DFT results

Calculations on AuBa<sub>2</sub> in Pnma with r2SCAN meta-GGA yield a formation energy of -0.52 eV per atom.